Crystal; Symmetry; Method; Formation energy from the elements [eV atom⁻¹]
HfZr₂NbO₈; No. 25; MACE-MPA-0 (machine-learned potential); -3.29
Be₃TlPBi₂; No. 187; PET-MAD-S 1.6 (machine-learned potential); 0.13